Computed values

| crystal | case | theory | remark | result |
|---|---|---|---|---|
| SiN(ads) on NbSi2(10-12) with Si termination | - | rev-vdW-DF2 | - | minimum bond length from adsorbed-species nitrogen to surface silicon 1.79 angstrom; minimum bond length from adsorbed-species nitrogen to surface niobium 2.19 angstrom; shortest silicon-silicon bond from adsorbate to surface 2.61 angstrom; minimum bond length from adsorbed-species silicon to surface niobium 2.93 angstrom; intra-adsorbate N–Si bond length 1.79 angstrom |
| the reaction Co(tmeda)Cl* → CoCl* + tmeda* on Si-terminated CoSi2(111) | tmeda: tetramethylethylenediamine | harmonic transition-state theory on optB88-vdW//rev-vdW-DF2 | the same calculation in rev-vdW-DF2 missed its lab check on barriers; only an estimate, as no saddle converged | log10(k_f/s⁻¹) at 200 °C 10.6; log10(k_f/s⁻¹) at 300 °C 11.0; log10(k_f/s⁻¹) at 400 °C 11.3; log10 of the reverse reaction rate per site in s⁻¹ at unit coverages and 300 °C 9.0 |